[HSE] wurtzite AlN [P6_3mc], (Sc(Al)–N(i)) defect complex, charge +2, spin 1/2, about Cs symmetry, nucleus: Al with 4 N at 1.86 to 1.92 Å, 3.37 Å from the atom with the most spin, mean of 2 alike (remark: the isotropic part lacks core polarization): smallest-magnitude principal value of the ²⁷Al hyperfine tensor = 1.86 MHz, ²⁷Al principal hyperfine constant A_ii (middle in magnitude) = 1.99 MHz, largest-magnitude principal component of A(²⁷Al) = 3.05 MHz
[HSE] α-Al2O3 [R-3c], Ga on Al's site next to Y on Al's site, charge -1, spin 1/2, about C1 symmetry, nucleus: Al with 6 O at 1.70 to 2.05 Å, 3.82 Å from the atom with the most spin (remark: this charge is never the stable one; the isotropic part lacks core polarization): smallest-magnitude principal value of the ²⁷Al hyperfine tensor = 23.6 MHz, ²⁷Al principal hyperfine constant A_ii (middle in magnitude) = 24.0 MHz, largest-magnitude principal component of A(²⁷Al) = 28.0 MHz